Computed values

## WFe<sub>2</sub>Al (space group Fm-3m)
r²SCAN results
remark: not the ground state
electronic density of states near the Fermi level (within about 0.2 eV): 0.704 states/eV per atom
average band velocity magnitude at E<sub>F</sub>: 1.943 10⁵ m/s
electron spin polarization in an energy window around E<sub>F</sub>: 92.51 %
max. atomic spin moment m<sub>s</sub>: 0.694 Bohr magnetons

## TaWMo<sub>2</sub>S<sub>8</sub> (space group Pmm2)
PBE+D3(BJ) results
electronic density of states near the Fermi level (within about 0.4 eV): 0.228 states/eV per atom

## Ru2ZnSi (space group P4/mmm), (110) surface, 8.2 Å film
PBEsol results
average distance from each atom to its closest neighbor: 2.492 Å
film thickness t from the outermost nuclear positions: 6.349 Å
minimum distance between any two atoms: 2.443 Å

## ilmenite-type lithium metaniobate
r²SCAN results
theoretical electronic band gap: 4.41 eV
experimental value: LiNbO3 (R3c): band gap = 4.0 eV (approximate)